a Si dangling bond (backed by two N and one O) with P in place of the Si near the interface of Si2N2O on Si(001) (3.5 Å into the amorphous Si2N2O from interface 1) was studied in HISS (remark: one site in one model; not checked against measurements), where its passivation reaction energy (negative if exothermic) exchanging atoms with black P and Si (Fermi level at mid-gap of Si) equals 0.15 eV.